otherwise Cl-covered Ge(001)-2×1, reaction Ge2H6(g) → GeH3* + GeH3* (dissociative adsorption) at the two atoms of one dimer (bare Ge and bare Ge), 2.56 nm² cell by r²SCAN+rVV10 → Ge-Ge distance at the transition state (a bond that the reaction forms, shorter of two) 2.60 Å, Ge-Ge distance at the transition state (a bond that the reaction forms, longer of two) 2.70 Å, d(Ge–Ge) at the TS (bond cleaved) 2.70 angstrom, lower bound on the magnitude of the imaginary frequency at the transition state 142 cm^-1